Q: What does PBE0-D4//rev-vdW-DF2 give for solid Ni(C12H28NP2Se)2 (C12H28NP2Se has SMILES CC(C)P(N=P([Se-])(C(C)C)C(C)C)C(C)C) (molecular crystal, space group P21/c, 2 formula units per primitive cell) (remark: the same calculation in rev-vdW-DF2 missed its lab check on differences between like compounds)?
A: The static sublimation energy without vibrational contributions is 164.7 kJ mol⁻¹, the Δ_subH at 298 K is 162.1 kJ mol⁻¹ and the D4 contribution to ΔE_sub (static) is 196.0 kJ mol⁻¹.

Q: What does DFT (r2SCAN) give for nitrogen substituting for oxygen in amorphous InGaZnO4 with a low density of 4.75 g/cm³ (0 charge state, N coordinated by two Ga (1.90, 1.93 Å) and one In (2.23 Å)) (remark: a learned potential made the glass)?
A: The atoms-in-molecules (AIM) charge on that nitrogen atom is -1.18 e.

Task: estimate the r²SCAN+rVV10 result for the CoSi2(001)/Pca2_1-Hf0.5Zr0.5O2(001)/CoSi2(001) junction in short circuit with Si termination of both electrodes (8 cation layers thick, ordered alloy, fluorite-type CoSi2 strained to match the film, abrupt interfaces, single domain, polarization referenced to cubic fluorite) (remark: this method missed its lab check; the electrode is strained by up to 5.1%; includes any change in the interface's bonding).
Answer: change in electron barrier height on polarisation reversal (pointing away from the electrode minus towards it) 0.10 eV, electron barrier for polarization away from the electrode minus that for polarization toward it, with the difference scaled to a thick film 0.10 eV and effective electrode screening length (λ_eff) 0.008 Å

Q: What does ωB97M-V//ωB97X-D3(BJ) give for gaseous ZnEt(vinyl) (name: ethyl(vinyl)zinc) (remark: the ion is at best metastable)?
A: The contribution of zinc 4s atomic orbitals to the molecular orbital holding the excess electron in the relaxed anion is 31 %, the contribution of carbon 2p atomic orbitals to the molecular orbital holding the excess electron in the relaxed anion is 14 %, the contribution of carbon 2s atomic orbitals to the molecular orbital holding the excess electron in the relaxed anion is 7 %, the portion of the geometry-optimised anion's extra-electron orbital falling outside the shells occupied in the free atoms is 45 % and the excess-electron orbital RMS radius (optimised anion) is 2.9 Å.

Q: What does optB88-vdW//rev-vdW-DF2 give for the reaction Ru(C6H6)* → Ru(cyclo[CCHCHCHCHCH])* + H* on Al-terminated RuAl(100) (remark: this method puts whole depositions too far uphill)?
A: The reaction energy E_rxn, non-interacting separate adsorbates is 0.95 eV.

Task: estimate the DFT (r2SCAN) result for a •N≡Ga3 center near the Si3N4 interface with polar GaN surfaces (0.8 Å into the GaN from interface 2, the N face, (000-1), of GaN against Si3N4, total charge 0, reaction: N• + H2 → N-H + H) (remark: one path at one site in one model; the released atom ends up bonded, not free; the start is hardly a minimum; the reactants have a lower arrangement; not checked against measurements).
Answer: IS energy referenced to the separated reactants, neutral dangling bond and gas-phase H2 0.36 eV

Q: What does DFT (r2SCAN) give for an O atom (bonded to 3 Ga; 3.94 Å from the defect) at an O vacancy (charge +2; the missing O was bonded to 4 Ga; nearest metals Ga at 1.9 Å, Ga at 2.1 Å, Ga at 2.2 Å, Ga at 2.4 Å and Ga at 3.6 Å) in amorphous Ga-Zn-O with Ga:Zn = 5:1 (remark: such values missed their lab check; a learned potential made the glass)?
A: The C_Q (e²qQ/h) of ¹⁷O is 5.33 MHz and the EFG asymmetry parameter η is 0.81.

Q: What does scalar-relativistic r²SCAN give for a two-atom system of uncharged Ne and Te in free space (for the lowest-energy unrestricted determinant found)?
A: The ⟨S²⟩ at 0.5 Å is 0.00, the ⟨S²⟩ at 0.6 Å is 0.00, the ⟨S²⟩ at 0.7 Å is 0.00, the ⟨S²⟩ at 0.8 Å is 0.00, the ⟨S²⟩ at 0.9 Å is 0.00 and the ⟨S²⟩ at 1 Å is 0.00.

Q: What does DLPNO-CCSD(T)/CBS//B3LYP-D4 plus ωB97M-V/SMD solvation give for the wet-chemical step in which aqueous OH⁻ breaks the Si-F bond on post-halogen-etch silicon (modeled as the cluster Si(SiH3)3-F) (1 further explicit water, etchant at 1 mol/L, associative path) (remark: this method missed its lab check; the change with temperature is unreliable; rough, as its top isn't a saddle; with so few waters the separated reactants lie too high, so the etchant seems too reactive)?
A: The lg(k/s⁻¹) per bond from Eyring theory at 80 °C and c(etchant) = 1 mol/L is 6.8.

Q: What does HSE06 (partly with r²SCAN force constants) + T-matrix and Boltzmann transport give for Pt on Ga's site in beta-Ga2O3 (C2/m) (octahedral Ga site, charge +1, no free-carrier scattering, 1e20 defects/cm³) (remark: the same calculation in r2SCAN missed its lab check on dopants that give free carriers; the defect's scattering is probably a little low)?
A: The mean phonon-defect scattering rate at 1.5 THz (force-constant perturbation only) is 0.58 ns⁻¹, the mean phonon-defect scattering rate at 2 THz (force-constant perturbation only) is 2.6 ns⁻¹, the mean phonon-defect scattering rate at 3 THz (force-constant perturbation only) is 9.9 ns⁻¹, the mean phonon-defect scattering rate at 4 THz (force-constant perturbation only) is 38 ns⁻¹ and the mean phonon-defect scattering rate at 6 THz (force-constant perturbation only) is 50 ns⁻¹.

Q: What does rev-vdW-DF2//r²SCAN+rVV10 give for the etch step (*Si)SiH3 + H(g) → *Si• + SiH4(g) (H• breaking the last Si-Si back bond; once the site has reacted with 2 H2) on H-terminated Si(111) with one H per top-layer Si atom (1.15 nm² slab cell) (remark: r2SCAN+rVV10 missed its lab check on barriers; its electronic state is in doubt; no saddle was found; semilocal DFT tends to lower or remove radicals' barriers)?
A: The overall barrier including desorption (largest rise from any state to a later one) is 0.24 eV.

Task: estimate the ωB97M-V//ωB97X-D3(BJ) result for gaseous InF2Cl (name: chlorodifluoroindium).
Answer: cation energy change on optimisation from the neutral molecule's geometry -0.80 eV and energy change on structural relaxation of the anion after vertical electron attachment -1.19 eV

Task: estimate the scalar-relativistic ωB97M-V result for a two-atom system of uncharged Kr and Ba in free space (lowest-energy state found, with respect to the isolated atoms) (remark: not checked against measurements).
Answer: V(r = 3.75 Å) 0.079 eV and V(r = 4 Å) 0.038 eV

Task: estimate the transition-state theory on r²SCAN+rVV10 result for a single Cu adatom on Cu(100) with Au in a quarter of its top layer (remark: not checked against measurements; the added element's arrangement is assumed).
Answer: single-path hopping rate in the most favourable direction at 25 °C 74 s⁻¹, single-path hopping rate in the most favourable direction at 100 °C 10000 s⁻¹, single-path hopping rate in the most favourable direction at 250 °C 2.9e+06 s⁻¹ and single-path hopping rate in the most favourable direction at 400 °C 6.7e+07 s⁻¹

Q: What does DD-PBE0 give for interstitial H in a non-crystalline In-Ga-Zn mixed oxide (In:Ga:Zn = 1:4:1 by moles of metal) (remark: a learned potential made the glass; not checked against measurements)?
A: The standard deviation across samples of the (+1/-1) charge transition level, using the most stable site for each charge state (hydride only for charge -1) is 0.20 eV.

Task: estimate the hybrid DFT (HSE06) result for Au on Hf's site in monoclinic HfO2 (P21/c) (charge -2, spin 1/2, about C1 symmetry, nucleus: O with 2 Hf at 1.99 to 2.06 Å and 1 Au at 2.08 Å, 2.08 Å from the atom with the most spin).
Answer: smallest-magnitude principal value of the ¹⁷O hyperfine tensor -55.4 MHz, principal component of A(¹⁷O) with the second-largest magnitude -56.1 MHz, ¹⁷O HFC principal value Aii (greatest in magnitude) -111 MHz and core-polarization contribution to the ¹⁷O isotropic hyperfine coupling constant 14.8 MHz

Q: What does hybrid DFT (HSE06) give for wurtzite AlN with Lu on 50% of the cation sites (stress-free, one quasi-random Al24Lu24N48 cell) (remark: this method missed its lab check)?
A: The calculated E_gap (counting any defect levels) is 3.80 eV.

Task: estimate the scalar-relativistic r²SCAN result for a two-atom system of uncharged Ru and Cs in free space (lowest electronic state found, interaction energy divided by the bare nuclear Coulomb repulsion) (remark: not checked against measurements).
Answer: screening function of the repulsive pair potential at 1.4 Å 0.00186, screening function of the repulsive pair potential at 1.5 Å 0.00126, screening function of the repulsive pair potential at 1.6 Å 0.000830, screening function of the repulsive pair potential at 1.8 Å 0.000309, screening function of the repulsive pair potential at 2 Å 6.72e-05 and screening function of the repulsive pair potential at 2.2 Å -2.36e-05

Q: What does HSE06 on r²SCAN geometries give for an interstitial Ni solute atom in hydrogen-containing amorphous silicon nitride (SiN:H, 20% H) (q = +2, EF = Eg/2 above the VBM, average of the lowest-energy sites of all cells) (remark: not checked against measurements; the glass is a bond-switching model; the guest binds to a flaw of the glass in some cells)?
A: The insertion energy relative to an isolated Ni atom is -1.32 eV.

Task: estimate the r²SCAN on HSE06 geometries result for Ti at an interstitial site in wurtzite gallium(III) nitride (P63mc) (charge +2, spin 1, about C3v symmetry, nucleus: Ga with 4 N at 1.93 to 2.00 Å, 3.94 Å from the atom with the most spin, mean of 3 alike).
Answer: ⁶⁹Ga quadrupole coupling constant 15.1 MHz and N↑ − N↓ in the atom's Voronoi cell 0.001 electrons

Task: estimate the r²SCAN-D4//ωB97X-D3(BJ) result for the gas-phase dissociative ionization e⁻ + MnMe(CO)2 → Mn(CO)2 + CH3⁺ + 2 e⁻ (remark: not checked against measurements).
Answer: thermochemical onset at 0 K 11.71 eV

Task: estimate the transition-state theory on ωB97M-V result for the gas-phase reaction Mo(NtBu)2(StBu)2 → Mo(NtBu)2(SH)(StBu) + Me2C=CH2 (remark: not checked against measurements).
Answer: log10 k∞ (s⁻¹) at 200 °C -8.8, log10 k∞ (s⁻¹) at 300 °C -4.8 and log10 k∞ (s⁻¹) at 400 °C -1.9

Task: estimate the RPBE-D3//r²SCAN+rVV10 result for adsorbed TiF4 on unpassivated Ge(100) with a p(2×2) buckled-dimer reconstruction (0.78 intact molecules per nm²) (remark: the same calculation in r2SCAN+rVV10 missed its lab check).
Answer: adsorption energy E_ads (negative = exothermic) -0.26 eV

Q: What does HSE06 on r²SCAN+rVV10 geometries give for an m-Hf0.5Zr0.5O2 (111) slab in vacuum (P21/c, 3 cation layers) (hafnium planes alternating with zirconium planes, each surface having 4 oxygen atom(s) per 49 Å² cell replaced with 2 fluorine atoms apiece) (remark: not checked against measurements; the k-mesh can miss a band edge)?
A: The VBM depth below the mean vacuum level of the two faces is 10.95 eV, the mean of the top- and bottom-surface EAs is 5.08 eV and the calculated E_gap (counting any surface states) is 5.87 eV.